Crystal, Case, Method, Remark, Result
layered hexagonal (held flat) GaN with As on 2.08% of the anion sites, "σ = 0, Ga48N47As supercell", DFT-r2SCAN, not checked against measurements, lattice constant a 3.313 Å; lattice constant c 4.840 Å
rock salt AlN with Li on 12.5% of the cation sites and Si on 25% of the cation sites, "stress-free, one quasi-random Al30Si12Li6N48 cell", DFT (LDA), not checked against measurements, lattice constant a 3.978 Å